At the DFT (PBE) level, BaSrSnTiO6 [#47] (remark: doubtful: it includes the strain energy of another functional's geometry) shows an energy of mixing from Ba2SnTiO6 and Sr2SnTiO6 in the P4/mmm structure of 2.645 meV/atom.